First-principles data

[HSE06 on r²SCAN geometries] amorphous indium gallium zinc oxide with an atomic ratio of In:Ga:Zn = 1:3:6, Zn atom (with a share of the trapped electrons; neighbours O at 1.93, 2.04 and 2.06 Å; nearest metal Ga at 2.53 Å; 1.64 Å from the defect) at an O vacancy (charge 0; the missing O was bonded to 1 Ga and 3 Zn; nearest metals Ga at 1.6 Å, Zn at 1.6 Å, Zn at 2.1 Å, Zn at 2.4 Å and Ga at 3.4 Å) (remark: such values missed their lab check; a learned potential made the glass): ⁶⁷Zn quadrupolar coupling constant C_Q = 9.9 MHz, quadrupolar asymmetry parameter ηQ = 0.56